{"compound": "m-zirconia", "system": "Cl_O–Sr_Zr pair, defect charge +3, O site with CN = 3, C1 point symmetry", "method": "HSE06 at r2SCAN's lattice", "mean Cl–O distance over 2 neighbors of the defect Cl atom in a 72-site cell with one k-point [Å]": 1.621}